First-principles data

| Crystal | Symmetry | Case | Functional | Remark | Result | experimental value |
|---|---|---|---|---|---|---|
| V12IrRh3 | Fm-3 | - | r2SCAN | - | density of states within about 0.4 eV of the Fermi level 0.826 states/eV per atom; energy of mixing from V3Ir and V3Rh in the Pm-3n structure 0.218 meV/atom | - |
| Zr2Cu2Ga3 | P21/m | neutral Ga vacancy (3-fold site), 28-atom cell | HISS | - | density of states within about 0.4 eV of the Fermi level 0.334 states/eV per atom | - |
| 2H-niobium diselenide | P63/mmc | Ga on the Nb site (GaNb), site fraction 1/8 | rVV10 | - | density of states within about 0.4 eV of the Fermi level 0.536 states/eV per atom | - |
| La2Rh3ZnSi4 | P-4m2 | Au on the Rh site (AuRh) (5-fold site), site fraction 1/12 | r²SCAN+rVV10 | - | density of states within about 0.4 eV of the Fermi level 0.528 states/eV per atom | - |
| Sr2Pd3AgBi4 | P-4m2 | - | BEEF-vdW | - | density of states within about 0.4 eV of the Fermi level 0.441 states/eV per atom | - |
| HfNbO4 | P-421m | neutral Nb vacancy (VNb), 24-atom supercell | OFR2 | doubtful: a missing or small moment may come from starting with too little spin, or none | density of states within about 0.4 eV of the Fermi level 0.379 states/eV per atom | - |
| Ba2Al | I4/mmm | - | PBEsol | - | density of states within about 0.4 eV of the Fermi level 0.863 states/eV per atom | - |
| BaAuGe | P63/mmc | neutral Ge vacancy (VGe), 24-atom supercell | r2SCAN | - | density of states within about 0.4 eV of the Fermi level 0.622 states/eV per atom | - |
| dinickel silicide (Ni2Si) | I4/mmm | - | r²SCAN+rVV10 | - | density of states within about 0.4 eV of the Fermi level 0.512 states/eV per atom | - |
| Fe5Si3 | P63/mcm | - | r²SCAN+rVV10 | - | density of states within about 0.4 eV of the Fermi level 0.689 states/eV per atom; spin polarisation near the Fermi level -60.40 %; largest spin moment on one atom 2.275 μB | ordered moment 1.55 μB (Mn5Si3 type, for Fe, other of two inequivalent Fe sites) |
| Co2HfSi2 | I4/mmm | Sb on the Co site (SbCo), site fraction 1/10 | r²SCAN+rVV10 | - | density of states within about 0.4 eV of the Fermi level 0.505 states/eV per atom | - |
| Sc5CuZn4 | P4/mmm | - | r²SCAN+rVV10 | - | density of states within about 0.4 eV of the Fermi level 0.732 states/eV per atom | - |